First-principles data

4H-carborundum, Cl_C center, 4H polytype, charge +1, Cs symmetry
functional: HSE06 at r2SCAN's lattice
remark: the ground state's spin is unsure
mean distance from Cl to 3 Si neighbours (for the defect's Cl, 96-site cell, one k-point): 2.265 Å